According to a dielectric-dependent hybrid+SOC, the PbZrxHf1−xO3 (x = 0.25)/LaScxLu1−xO3 (x = 0.25) heterojunction (substrate: BaSnO3(001)) has a VBO (PbZr0.25Hf0.75O3 relative to LaSc0.25Lu0.75O3) of 0.380 eV, a computed bandgap of PbZr0.25Hf0.75O3 of 3.365 eV and a computed bandgap of LaSc0.25Lu0.75O3 of 6.304 eV.